First-principles data

According to DFT-r2SCAN, HgPdP$_{2}$O$_{7}$ [C2/c, No. 15] has a calculated band gap of 1.75 eV.